Simulation summary

[PBEsol] Ca4La2AlInO2 (space group I4/mmm) (remark: doubtful: the cell and its end members may not have kept one structure): energy of mixing ΔE_mix (reference states: Ca2LaAlO and Ca2LaInO, both in space group P4/mmm) = 0.833 meV per atom